DFT results

crystal & symmetry & case & method & remark & result \\
\hline
gaseous Si(CF3)2⁺ & - & doublet, rearranged, cation of: bis(trifluoromethyl)silicon & ωB97X-D3(BJ) & - & minimum internuclear distance r$_{min}$(Si–C) 1.806 Å \\
reaction 4 Zn(C2H5)2(g) + MoCl4(g) → Mo(s) + 4 Zn(C2H5)Cl(g) + 4 C2H4(g) + 2 H2(g) & - & - & ωB97M(2) with measured sublimation enthalpies & the same calculation in ωB97M-V missed its lab check & ΔH$_{rxn}$(298 K) -1.25 eV \\
gaseous GeH2I2⁻ & - & doublet, anion of: diiodogermane & ωB97X-D3(BJ) & - & Hirshfeld atomic charge of Ge 0.02 e; Hirshfeld partial charge on each hydrogen atom -0.10 e; Hirshfeld partial charge on each iodine atom -0.41 e; Hirshfeld N$_α$ − N$_β$ for the Ge atom 0.47; Hirshfeld spin population on each H atom 0.04; Hirshfeld spin population on each I atom 0.23 \\
monoclinic zirconia & #14 & $\mathrm{C_{O}}$ defect, charge-state-specific ground-state geometry & DD-r2SCAN & not checked against measurements & trace of the relaxation volume tensor for q = -2, E$_F$ at the VBM 10.4 Å³; charge-state -2 relaxation volume, Fermi level pinned to the conduction band edge 9.8 Å³; rate of change of the formation energy with equibiaxial tensile strain in (001), charge -2, Fermi level at the top of the valence band -165 meV/%; strain sensitivity of the charged-state formation energy at the VBM, q = -2, uniaxial tensile stress along [100], signed per unit tensile strain -143 meV/% \\
interstitial oxygen in low-density amorphous InGaZnO$_4$ (5.24 g/cm³) & - & at a site where it rests at charge 0 as a peroxide ion, with O bonded to Ga at 1.94 Å, Ga at 1.97 Å, and O bonded to Zn at 1.97 Å, In at 2.34 Å, Fermi level at the conduction band minimum, against ½O2 & HISS & a learned potential made the glass; not checked against measurements, and a related check on crystals missed; a single hole may be bound too weakly; one site in one model; includes a lasting rearrangement of the glass & defect formation energy, q = -1 -0.30 eV \\
amorphous In-Ga-Zn oxide (In:Ga:Zn = 1:1:4) & - & O atom (bonded to 1 Ga and 2 Zn; 3.26 Å from the defect) at an O vacancy holding two H (charge +2; as one H on metal and a hydroxyl; the missing O was bonded to 1 In and 3 Zn; nearest metals Zn at 1.9 Å, Zn at 2.0 Å, Zn at 2.4 Å, In at 2.6 Å and Ga at 3.1 Å) & DFT (r2SCAN) & such values missed their lab check; a learned potential made the glass & C_Q (e²qQ/h) of ¹⁷O 4.71 MHz; asymmetry parameter η of the electric field gradient tensor 0.63 \\
excess nitrogen atom in a-TaN & - & one supercell, highest-energy transition state of the easiest percolating path, with Ta atoms at 1.93, 1.97 and 1.98 Å, ZPE not included & PBEsol on rescaled r2SCAN geometries & not checked against measurements; exchange with the host's own atoms wasn't searched, and may be easier; for H in metallic glasses such barriers are mostly above the measured ones; a learned potential made the glass & activation energy of permeability (per atom, from N$_2$ gas) 1.16 eV; E$_a$,diff 3.25 eV \\
freestanding (101)-oriented tetragonal HfO$_2$ (P42/nmc) thin film with a thickness of 2 cation layers & - & planes indexed using lattice constants 3.6, 3.6, 5.2 Å, after adsorption of 4 H$_2$O on each face of the 45 Å² cell & PBEsol on r2SCAN+rVV10 geometries & the same calculation in r2SCAN+rVV10 missed its lab check; it may have no barrier to the lower form; only metastable & surface energy σ (mean of both faces, relative to the crystal and free H2O at 0 K) -0.37 J/m2; integral adsorption energy per H$_2$O, starting from the uncovered film (negative for exothermic uptake) -1.080 eV \\
decomposition of chemisorbed or physisorbed SiCl$_4$ to surface-bound SiCl$_3$ and Cl on Co/Si-terminated CoSi$_2$(110) & - & - & r2SCAN+rVV10//rev-vdW-DF2 & not checked against measurements & Δ$_r$E for separately adsorbed species -1.09 eV \\
amorphous In-Ga-Zn oxide (In:Ga:Zn = 1:4:1) & - & O atom (bonded to 1 In and 2 Ga; 2.91 Å from the defect) at interstitial H (charge +1; as a hydroxyl; nearest metals Ga at 2.5 Å, In at 2.7 Å, Ga at 2.8 Å, In at 3.1 Å and Ga at 3.2 Å) & HSE06 on r2SCAN geometries & such values missed their lab check; a learned potential made the glass & C_Q (e²qQ/h) of ¹⁷O 3.92 MHz \\
gas-phase reaction Be(OMe)2 → BeH(OMe) + HCHO & - & - & transition-state theory on CCSD(T)//PBE0-D3(BJ) & not checked against measurements & base-10 logarithm of the high-pressure limiting rate constant (in s⁻¹) at 200 °C -13.0; base-10 logarithm of the high-pressure limiting rate constant (in s⁻¹) at 300 °C -8.5; base-10 logarithm of the high-pressure limiting rate constant (in s⁻¹) at 400 °C -5.3 \\
the aqueous cleavage of the Si-C bond of Si(OSiH3)(OH)2-CH3 (a cluster model of a low-k organosilicate) by acid hydrolysis with H3O⁺ & - & 3 further explicit waters, etchant at 1 mol/L, dissociative path & PBE0-D3(BJ)/SMD//B3LYP-D4 & this method missed its lab check; probably too high, as the hydronium must stay beside the bond & Gibbs energy of activation at 25 °C taken as the largest increase from the reactants or any preceding minimum 168.3 kJ/mol; log10 of the pseudo-first-order Eyring rate constant per bond in s⁻¹ at 25 °C and 1 mol/L etchant -16.7 \\
solid-to-gas transition of Be(BH$_4$)$_2$ & - & infinite chains, sp. gr. I41cd, primitive cell containing 8 f.u. & rev-vdW-DF2 & this method missed its lab check on differences between like compounds; probably too high, as the crystal has no thermal expansion or disorder & entropy of sublimation at 298 K and 1 bar 196 J/(mol K) \\
CF$_2$ over hydroxylated h-La$_2$O$_3$(0001) (hexagonal, 10.0 OH per nm²) & - & coverage 0.83 per nm², reacted: split into CO (with O from the surface, unbound) and 2 × F (on La), 2 C-F bonds opened & rev-vdW-DF2//r2SCAN+rVV10 & not checked against measurements; one of several forms of this termination; the surface is metastable, as it has a lower form; other products may be lower & adsorption energy with surface reaction, referenced to the gas-phase molecule (exothermic negative) -4.30 eV \\
cobalt–barium neutral-atom pair in isolation & - & vs. E$_{cm}$, classical scattering on the repulsive part of V(r), lowest state found & scalar-relativistic LDA & not checked against measurements & cross section for momentum transfer at an energy of 100 eV 4.05 Å²; cross section for momentum transfer at an energy of 300 eV 2.68 Å²; cross section for momentum transfer at an energy of 1000 eV 1.53 Å²; cross section for momentum transfer at an energy of 3000 eV 0.814 Å² \\
vacant Ge site near the interface between a pseudomorphic Si$_{0.75}$Ge$_{0.25}$ layer and its Si(001) substrate & - & 3.4 Å into the Si0.75Ge0.25 from interface 1, at a site bonded to 2 Ge + 2 Si, Fermi level at the VBM of Si0.75Ge0.25, against Ge & DFT (r2SCAN) & one site in one model; includes a wider rearrangement of the stack; not checked against measurements & formation energy (q = 0) 3.24 eV; formation energy (q = -1) 3.50 eV; formation energy (q = -2) 3.96 eV \\
(30$\bar{3}$1) twin boundary of WC-structured MoP & - & - & DFT (PBEsol) & not checked against measurements; the cut leaves faces that lie above the crystal's plain ones & W$_{sep}$ 3.90 J/m2 \\
decomposition of adsorbed SiHN(C(CH$_3$)(NCH$_3$))(CH$_3$) to adsorbed N,N'-dimethylacetamidinate and adsorbed SiH over Ir(111) & - & Me-amd: N,N'-dimethylacetamidinate & rev-vdW-DF2 & not checked against measurements & Δ$_r$E for separately adsorbed species -0.28 eV \\
the gas-phase reaction SiMe2Cl2 + NH3 → SiMeCl2(NH2) + CH4 & - & - & PBE0-D3(BJ) & - & ΔrH(298 K) -54.4 kJ/mol; reaction entropy at 298 K and 1 bar 3 J/(mol K) \\
H at the Cu(111)/TaN(0001) coincidence interface with N-terminated WC-type TaN & - & 0.66 nm² of interface per solute atom, surface cell ratio 4:3, relative rotation 30°, residual TaN strain -0.6% / -0.6% & DFT (r2SCAN) & not checked against measurements; an idealized interface, with no sites tried inside the TaN; the fracture surfaces are metastable & surface segregation energy of an interstitial solute from bulk Cu onto the Cu fracture surface (< 0 when bound) -0.77 eV \\
Nb$_2$Te$_3$ & #12 & crystal structure from r²SCAN, cell edges b, c, a in order of increasing length & DFT (r2SCAN) & without dispersion, so weakly bound layers or chains may lie too far apart & ρ×λ figure of merit (constant mean free path, from the isotropic average of the conductivity tensor) 50.3 ×10⁻¹⁶ Ω m² \\
gaseous TiOCl2 & - & name: dichlorooxotitanium & B2GP-PLYP-D3(BJ)//ωB97X-D3(BJ) & not checked against measurements & vertical ionisation energy (VIE) 12.29 eV; first adiabatic ionization energy 11.04 eV; electron affinity at the fixed neutral geometry 1.97 eV; adiabatic electron affinity 2.30 eV; E(neutral) − E(anion) at the anion's equilibrium geometry 2.48 eV \\
amorphous In-Zn-O with In:Zn = 1:1 & - & O atom (bonded to 3 In and 1 Zn; 3.13 Å from the defect) (the lower in coupling of 2 such) at an O vacancy (charge 0; the missing O was bonded to 2 In and 3 Zn; nearest metals Zn at 1.7 Å, In at 2.0 Å, Zn at 2.2 Å, Zn at 2.6 Å and In at 2.6 Å) & DFT (r2SCAN) & such values missed their lab check; a learned potential made the glass & C_Q (e²qQ/h) of ¹⁷O -1.88 MHz; asymmetry parameter η of the electric field gradient tensor 0.18 \\
fluorinated (111)-oriented slab of bixbyite In$_2$O$_3$ with 3.4 × 10¹⁴ fluorine atoms per cm² & - & reaction In* + F* + HCl(g) → InCl* + HF(g) at a top In atom (originally bonded to 3 O and 3 F), 1.78 nm^2 surface supercell & ωB97M-V//r2SCAN+rVV10 & not checked against measurements & reaction energy of the ligand uptake step -0.43 eV \\